Relaxed structures from a DFT study of interstitial Cu at the Ga core of the perfect 60° dislocation in GaAs (F-43m)

They can include metastable forms and reference structures, such as a clean host or a free molecule. Learned potentials proposed many of the starting structures, and made any amorphous part.

The defect in the dipole's cell (As288CuGa288, charge +1), relaxed in r2SCAN:
577
Lattice="18.9511 -19.7375 -0.8986 22.6495 19.7375 0.508 0 0 16.0337" pbc="T T T"
As 24.821 -0.435 -0.23
As 23.017 -3.709 0.012
Ga 18.339 -2.879 -0.002
Ga 25.321 -2.872 0.014
Ga 23.184 -6.172 0.141
As 16.103 -3.752 0.085
As 20.652 -16.859 0.209
Ga 23.032 -16.024 0.206
As 23.194 -13.558 0.236
As 25.61 -10.276 0.231
Ga 20.934 -9.45 0.222
As 20.878 -6.99 0.163
As 27.959 -6.923 0.206
Ga 16.273 -6.19 0.222
As 30.336 -3.439 0.188
Ga 16.135 -16.034 0.266
As 16.286 -13.58 0.324
Ga 25.558 -12.767 0.252
Ga 18.59 -12.737 0.264
As 18.629 -10.282 0.266
Ga 27.956 -9.443 0.27
Ga 30.3 -5.998 0.272
Ga 14.076 -9.473 0.383
As 14.015 -7.054 0.39
Ga 11.646 -3.016 0.417
As 11.139 -0.643 0.382
As 11.79 -10.283 0.51
Ga 32.871 -2.748 0.492
Ga 9.474 -6.364 0.622
As 7.161 -7.042 0.728
As 9.471 -3.984 0.746
As 40.427 -0.437 0.664
As 33.504 -0.326 0.735
Ga 35.914 0.439 0.691
As 36.473 2.863 0.83
Ga 5.167 -2.852 0.879
Ga 1.2 0.443 1.048
Ga 32.138 3.964 1.007
Ga 34.452 7.052 0.954
As 5.708 -0.438 1.074
Ga 8.134 0.332 1.069
As 8.825 2.743 1.138
As 29.904 3.108 1.145
As 32.14 6.353 1.061
As 11.317 6 1.25
Ga 27.548 7.081 1.239
Ga 29.808 10.291 1.165
Ga 11.36 3.449 1.264
Ga 13.652 6.92 1.326
As 13.657 9.442 1.275
As 27.52 9.5 1.261
Ga 16.001 10.268 1.348
Ga 25.327 13.593 1.343
Ga 25.443 3.744 1.413
As 18.403 6.151 1.408
As 25.306 6.189 1.355
Ga 20.706 6.983 1.405
As 20.667 9.444 1.377
Ga 22.968 10.284 1.353
As 23.024 12.74 1.382
As 16.063 12.757 1.353
Ga 18.422 13.554 1.397
As 25.5 16.043 1.422
As 14.447 -0.544 1.542
As 16.253 2.834 1.462
As 23.211 2.86 1.505
Ga 18.554 3.686 1.491
As 18.62 16.019 1.457
Ga 20.994 16.863 1.466
As 21.362 -0.441 1.749
Ga 16.675 0.386 1.667
Ga 23.616 0.42 1.73
As 28.271 -0.362 1.769
As 19.522 -3.716 2.024
Ga 21.797 -2.881 1.986
As 26.604 -3.659 2.063
Ga 14.935 -2.927 2.071
Ga 28.947 -2.777 2.12
Ga 30.265 0.897 2.06
Ga 19.548 -16.021 2.221
Ga 22.047 -12.732 2.241
As 22.097 -10.267 2.228
Ga 24.428 -9.454 2.224
As 17.425 -7.01 2.227
As 24.391 -6.978 2.161
Ga 19.704 -6.169 2.158
Ga 26.718 -6.14 2.186
As 17.211 -16.884 2.256
As 19.715 -13.563 2.261
Ga 15.195 -12.721 2.338
As 29.119 -10.321 2.294
Ga 17.493 -9.454 2.274
As 31.476 -6.891 2.307
As 15.206 -10.29 2.372
Ga 12.874 -6.259 2.411
As 12.752 -3.849 2.4
Ga 10.645 -9.513 2.534
Ga 33.853 -6.129 2.452
As 34.013 -3.643 2.501
As 10.615 -7.118 2.598
Ga 36.449 -2.869 2.568
As 36.971 -0.437 2.684
Ga 39.355 0.42 2.677
Ga 6.07 -6.201 2.756
Ga 8.46 -3.092 2.792
Ga 32.566 0.716 2.78
Ga 35.479 3.784 2.85
As 6.157 -3.772 2.856
As 35.556 6.205 2.925
As 2.27 -0.414 3.047
As 33.19 3.071 2.967
Ga 30.947 7.142 3.032
As 9.05 -0.726 3.094
Ga 4.65 0.438 3.077
As 5.208 2.864 3.107
Ga 7.657 3.62 3.137
Ga 28.76 3.9 3.164
As 7.763 6.111 3.162
As 28.698 6.307 3.231
Ga 10.142 6.887 3.233
As 30.966 9.533 3.15
As 12.669 2.704 3.307
As 24.109 9.459 3.349
Ga 12.488 10.314 3.258
Ga 26.387 10.312 3.279
As 26.423 12.746 3.33
Ga 13.147 0.235 3.424
As 26.598 2.913 3.424
Ga 14.989 3.635 3.422
As 14.878 6.121 3.354
As 21.88 6.16 3.413
Ga 17.205 6.965 3.398
Ga 24.155 7.011 3.363
As 17.178 9.442 3.362
Ga 19.506 10.263 3.381
As 19.569 12.729 3.399
Ga 21.897 13.565 3.396
Ga 24.43 16.892 3.441
As 19.766 2.857 3.521
Ga 22.038 3.705 3.492
As 22.095 16.023 3.461
As 17.899 -0.446 3.719
Ga 20.158 0.411 3.712
Ga 27.034 0.496 3.716
As 24.818 -0.436 3.777
As 23.017 -3.709 4.021
Ga 18.339 -2.878 4.006
Ga 25.322 -2.873 4.022
Ga 23.185 -6.172 4.15
As 16.103 -3.751 4.094
As 20.651 -16.859 4.218
Ga 23.032 -16.024 4.215
As 23.194 -13.558 4.244
As 25.61 -10.276 4.239
Ga 20.936 -9.45 4.23
As 20.878 -6.99 4.171
As 27.959 -6.923 4.215
Ga 16.274 -6.189 4.23
As 30.335 -3.44 4.196
Ga 16.142 -16.039 4.275
As 16.283 -13.583 4.328
Ga 25.559 -12.767 4.26
Ga 18.593 -12.735 4.274
As 18.629 -10.281 4.274
Ga 27.956 -9.443 4.279
Ga 30.299 -6 4.28
Ga 14.079 -9.469 4.386
As 14.016 -7.051 4.398
Ga 11.646 -3.016 4.425
As 11.139 -0.643 4.393
As 11.791 -10.274 4.52
Ga 32.87 -2.758 4.499
Ga 9.474 -6.364 4.629
As 7.161 -7.043 4.736
As 40.428 -0.437 4.672
As 33.505 -0.332 4.738
Ga 35.918 0.433 4.701
As 9.471 -3.983 4.754
As 36.481 2.857 4.827
Ga 5.168 -2.853 4.886
Ga 34.467 7.066 4.93
Ga 32.152 3.944 4.991
As 32.121 6.376 5.028
As 5.709 -0.439 5.082
Ga 8.136 0.331 5.076
Ga 1.201 0.443 5.057
As 8.825 2.743 5.146
As 29.905 3.132 5.166
Ga 29.805 10.291 5.175
Ga 11.36 3.449 5.273
As 11.316 6 5.258
Ga 13.652 6.92 5.335
Ga 27.55 7.086 5.253
As 13.657 9.442 5.283
As 27.517 9.502 5.269
Ga 25.442 3.745 5.42
As 18.404 6.152 5.416
As 25.308 6.19 5.364
Ga 20.708 6.983 5.412
As 20.667 9.444 5.385
Ga 16.001 10.268 5.357
Ga 22.969 10.284 5.361
As 23.025 12.74 5.39
As 16.062 12.757 5.362
Ga 18.422 13.554 5.406
Ga 25.327 13.593 5.35
As 25.501 16.043 5.43
As 16.253 2.834 5.47
As 23.21 2.86 5.512
Ga 18.554 3.686 5.499
As 18.619 16.019 5.466
Ga 20.994 16.863 5.475
As 14.447 -0.543 5.551
Ga 16.676 0.386 5.675
Ga 23.618 0.421 5.739
As 21.364 -0.441 5.758
As 28.258 -0.365 5.776
As 19.522 -3.715 6.033
Ga 21.797 -2.881 5.995
Ga 30.232 0.913 6.048
As 26.605 -3.658 6.072
Ga 14.935 -2.926 6.08
Ga 28.951 -2.779 6.13
Ga 19.549 -16.021 6.231
Ga 22.048 -12.731 6.249
As 22.098 -10.267 6.237
Ga 24.429 -9.453 6.233
As 17.425 -7.008 6.236
As 24.392 -6.977 6.17
Ga 19.705 -6.168 6.167
Ga 26.718 -6.14 6.195
As 17.211 -16.885 6.268
As 19.716 -13.562 6.271
As 29.119 -10.321 6.302
Ga 17.497 -9.451 6.284
As 31.476 -6.891 6.316
Ga 15.25 -12.7 6.357
As 15.203 -10.276 6.383
Ga 12.876 -6.258 6.421
As 12.752 -3.848 6.409
Ga 10.644 -9.506 6.544
Ga 33.852 -6.13 6.462
As 34.012 -3.643 6.513
As 10.616 -7.113 6.607
Ga 36.449 -2.87 6.577
As 36.973 -0.437 6.694
Ga 39.358 0.419 6.686
Ga 6.07 -6.201 6.765
Ga 8.46 -3.092 6.801
Ga 32.509 0.638 6.785
As 6.157 -3.772 6.865
Ga 35.514 3.756 6.863
As 35.566 6.212 6.942
As 33.202 3.016 7
As 9.049 -0.727 7.103
As 2.27 -0.414 7.055
Ga 4.65 0.438 7.085
As 5.209 2.864 7.115
Ga 7.657 3.619 7.145
Cu 33.148 5.477 7.118
Ga 30.965 7.146 7.113
Ga 28.751 3.912 7.184
As 7.763 6.111 7.17
As 28.706 6.315 7.241
Ga 10.142 6.887 7.242
As 30.97 9.537 7.156
As 12.67 2.704 7.315
Ga 12.488 10.314 7.267
Ga 26.386 10.313 7.289
As 26.423 12.747 7.338
Ga 13.148 0.235 7.432
As 26.594 2.914 7.432
Ga 14.989 3.635 7.431
As 14.879 6.121 7.363
As 21.879 6.16 7.421
Ga 17.205 6.965 7.406
Ga 24.154 7.011 7.371
As 17.179 9.442 7.37
As 24.109 9.459 7.358
Ga 19.506 10.263 7.389
As 19.57 12.729 7.407
Ga 21.898 13.565 7.404
Ga 24.43 16.891 7.449
As 19.766 2.857 7.529
Ga 22.037 3.704 7.501
As 22.095 16.023 7.469
As 17.899 -0.446 7.727
Ga 20.159 0.411 7.721
Ga 27.038 0.497 7.734
As 24.821 -0.434 7.788
As 23.018 -3.708 8.029
Ga 18.339 -2.878 8.015
Ga 25.322 -2.871 8.032
As 16.103 -3.751 8.102
As 20.652 -16.86 8.227
Ga 23.032 -16.024 8.223
As 25.61 -10.275 8.247
Ga 20.936 -9.449 8.239
As 20.878 -6.99 8.18
As 27.959 -6.923 8.223
Ga 16.274 -6.189 8.241
Ga 23.185 -6.172 8.158
As 30.336 -3.439 8.207
Ga 16.142 -16.039 8.286
As 23.194 -13.558 8.253
Ga 25.559 -12.766 8.268
Ga 18.594 -12.735 8.283
As 18.629 -10.281 8.284
Ga 27.956 -9.443 8.287
Ga 30.3 -6 8.289
As 16.285 -13.584 8.354
Ga 14.079 -9.469 8.41
As 14.015 -7.051 8.408
Ga 11.646 -3.017 8.434
As 11.139 -0.643 8.399
As 11.788 -10.27 8.526
Ga 32.871 -2.754 8.511
Ga 9.474 -6.364 8.64
As 7.161 -7.043 8.744
As 40.427 -0.437 8.682
Ga 35.917 0.438 8.707
As 9.471 -3.984 8.763
As 33.5 -0.324 8.757
Ga 5.168 -2.853 8.895
As 36.479 2.861 8.866
Ga 34.455 7.072 9.015
As 5.708 -0.439 9.091
Ga 8.135 0.331 9.085
Ga 1.201 0.443 9.065
Ga 32.126 3.967 9.076
As 8.825 2.743 9.155
As 29.897 3.11 9.161
As 32.098 6.404 9.156
Ga 29.804 10.29 9.184
Ga 11.36 3.449 9.281
As 11.317 6 9.267
Ga 13.652 6.92 9.343
Ga 27.548 7.089 9.262
As 13.657 9.442 9.292
As 27.516 9.504 9.278
Ga 25.441 3.745 9.432
As 18.404 6.151 9.424
As 25.308 6.19 9.371
Ga 20.708 6.983 9.421
As 20.667 9.444 9.394
Ga 16.001 10.268 9.366
Ga 22.969 10.284 9.37
As 23.025 12.74 9.399
As 16.063 12.757 9.371
Ga 18.422 13.554 9.414
Ga 25.327 13.593 9.36
As 25.501 16.043 9.438
As 16.253 2.834 9.478
As 23.209 2.86 9.521
Ga 18.554 3.686 9.508
As 18.619 16.019 9.475
Ga 20.994 16.863 9.484
As 14.447 -0.544 9.559
Ga 16.675 0.386 9.683
Ga 23.618 0.421 9.749
As 21.363 -0.441 9.766
As 28.272 -0.359 9.789
As 19.522 -3.715 10.041
Ga 21.797 -2.881 10.003
As 26.605 -3.658 10.08
Ga 14.935 -2.927 10.089
Ga 28.949 -2.776 10.14
Ga 30.264 0.9 10.088
Ga 19.548 -16.021 10.24
As 22.097 -10.267 10.246
Ga 24.428 -9.453 10.241
As 17.425 -7.01 10.245
As 24.392 -6.977 10.178
Ga 19.704 -6.169 10.176
Ga 26.718 -6.139 10.203
As 17.21 -16.884 10.279
As 19.716 -13.563 10.281
Ga 22.047 -12.732 10.258
As 29.12 -10.321 10.311
Ga 17.493 -9.454 10.294
As 31.476 -6.89 10.324
Ga 15.192 -12.72 10.369
As 15.206 -10.289 10.395
Ga 12.873 -6.258 10.431
As 12.751 -3.848 10.418
Ga 33.852 -6.128 10.47
As 34.013 -3.64 10.523
Ga 10.645 -9.512 10.563
As 10.615 -7.117 10.617
Ga 36.449 -2.867 10.586
As 36.967 -0.434 10.703
Ga 39.354 0.42 10.694
Ga 6.07 -6.202 10.774
Ga 8.461 -3.092 10.81
Ga 32.566 0.725 10.805
As 6.157 -3.772 10.873
Ga 35.478 3.786 10.884
As 33.188 3.079 11.016
As 35.552 6.206 10.97
As 9.05 -0.726 11.112
As 2.271 -0.414 11.064
Ga 4.65 0.438 11.093
As 5.209 2.864 11.124
Ga 7.658 3.62 11.154
Ga 28.757 3.898 11.193
As 7.763 6.111 11.178
Ga 30.931 7.156 11.212
As 30.962 9.545 11.172
As 12.67 2.704 11.324
As 28.684 6.306 11.255
Ga 10.142 6.887 11.25
Ga 12.488 10.315 11.275
Ga 26.386 10.313 11.301
As 26.423 12.746 11.347
Ga 13.147 0.235 11.441
As 26.594 2.912 11.44
Ga 14.989 3.635 11.439
As 14.879 6.121 11.371
As 21.879 6.16 11.43
Ga 17.205 6.965 11.415
Ga 24.154 7.011 11.38
As 17.179 9.442 11.379
As 24.109 9.459 11.367
Ga 19.506 10.263 11.398
As 19.57 12.729 11.416
Ga 21.898 13.565 11.412
As 19.765 2.857 11.537
Ga 22.037 3.704 11.51
As 22.095 16.023 11.478
Ga 24.43 16.891 11.458
As 17.899 -0.446 11.736
Ga 20.158 0.411 11.729
Ga 27.04 0.495 11.742
As 24.821 -0.435 11.796
As 23.017 -3.709 12.038
Ga 18.339 -2.879 12.023
Ga 25.322 -2.872 12.04
As 16.102 -3.752 12.111
As 20.652 -16.86 12.236
Ga 23.032 -16.024 12.232
Ga 20.934 -9.45 12.248
As 20.878 -6.99 12.188
As 27.959 -6.923 12.232
Ga 16.273 -6.19 12.249
Ga 23.184 -6.172 12.167
As 30.336 -3.438 12.215
Ga 16.134 -16.034 12.295
As 23.194 -13.558 12.261
Ga 25.559 -12.766 12.277
Ga 18.589 -12.737 12.292
As 18.629 -10.282 12.292
As 25.61 -10.275 12.256
Ga 27.956 -9.443 12.296
Ga 30.3 -5.998 12.298
As 16.283 -13.58 12.354
Ga 14.076 -9.472 12.414
As 14.015 -7.053 12.416
Ga 11.646 -3.015 12.443
As 11.139 -0.642 12.411
As 11.79 -10.283 12.54
Ga 32.87 -2.746 12.519
Ga 9.474 -6.364 12.649
As 40.426 -0.437 12.689
Ga 35.912 0.441 12.72
As 7.159 -7.038 12.756
As 9.471 -3.983 12.772
As 33.5 -0.322 12.764
Ga 5.168 -2.853 12.903
As 36.471 2.864 12.866
Ga 32.136 3.964 13.044
Ga 34.452 7.053 12.99
As 5.709 -0.439 13.099
Ga 8.136 0.331 13.094
Ga 1.2 0.443 13.073
As 32.142 6.353 13.112
As 8.825 2.743 13.163
As 29.903 3.108 13.175
Ga 29.804 10.297 13.204
Ga 11.36 3.449 13.29
As 11.317 6 13.275
Ga 27.542 7.082 13.283
As 13.657 9.442 13.3
As 27.517 9.501 13.288
Ga 25.441 3.743 13.44
As 18.404 6.151 13.432
As 25.301 6.188 13.384
Ga 13.652 6.92 13.351
Ga 20.707 6.983 13.429
As 20.667 9.444 13.402
Ga 16.001 10.268 13.374
Ga 22.969 10.284 13.379
As 23.025 12.74 13.407
As 16.063 12.758 13.379
Ga 18.422 13.554 13.422
Ga 25.328 13.593 13.368
As 25.501 16.043 13.447
As 16.253 2.834 13.487
As 23.209 2.859 13.529
Ga 18.554 3.686 13.516
As 18.619 16.019 13.483
Ga 20.994 16.863 13.492
As 14.447 -0.544 13.568
Ga 16.675 0.386 13.692
As 21.363 -0.442 13.774
As 28.272 -0.361 13.797
Ga 23.618 0.42 13.757
As 19.522 -3.716 14.05
Ga 21.797 -2.882 14.011
As 26.605 -3.659 14.089
Ga 14.935 -2.927 14.097
Ga 28.948 -2.776 14.147
Ga 30.266 0.897 14.096
Ga 19.546 -16.021 14.247
Ga 24.428 -9.454 14.25
As 24.391 -6.978 14.187
Ga 19.703 -6.169 14.184
Ga 26.718 -6.14 14.212
As 17.209 -16.884 14.284
As 19.717 -13.563 14.287
Ga 22.047 -12.732 14.266
As 22.097 -10.267 14.254
As 29.12 -10.321 14.319
Ga 17.491 -9.455 14.301
As 17.425 -7.011 14.253
As 31.476 -6.89 14.332
Ga 15.19 -12.724 14.371
As 15.205 -10.292 14.4
Ga 12.873 -6.26 14.438
As 12.752 -3.849 14.426
Ga 33.852 -6.127 14.478
As 34.012 -3.641 14.529
Ga 10.639 -9.513 14.566
As 10.615 -7.118 14.624
Ga 36.449 -2.867 14.594
As 36.971 -0.435 14.71
Ga 39.355 0.421 14.702
Ga 6.069 -6.199 14.784
Ga 8.46 -3.092 14.818
Ga 32.569 0.725 14.813
As 6.156 -3.77 14.883
Ga 35.469 3.789 14.886
As 33.179 3.081 15.01
As 35.547 6.211 14.967
As 9.049 -0.726 15.121
As 2.27 -0.414 15.072
Ga 4.65 0.438 15.101
As 5.209 2.864 15.132
Ga 30.988 7.123 15.127
Ga 7.657 3.62 15.162
Ga 28.756 3.905 15.195
As 7.763 6.111 15.187
As 30.965 9.522 15.176
As 12.67 2.705 15.332
As 28.714 6.312 15.258
Ga 10.142 6.887 15.259
Ga 12.488 10.315 15.283
Ga 26.387 10.312 15.308
Ga 13.148 0.235 15.449
As 26.596 2.913 15.449
Ga 14.989 3.635 15.448
As 14.879 6.121 15.379
As 21.876 6.16 15.439
Ga 17.205 6.965 15.423
Ga 24.15 7.011 15.39
As 17.179 9.442 15.387
As 24.109 9.459 15.376
Ga 19.506 10.263 15.406
As 19.57 12.729 15.424
As 26.422 12.746 15.356
Ga 21.898 13.565 15.421
As 19.766 2.857 15.546
Ga 22.038 3.704 15.518
As 22.095 16.023 15.486
Ga 24.43 16.892 15.466
As 17.899 -0.446 15.744
Ga 20.158 0.411 15.737
Ga 27.04 0.496 15.747
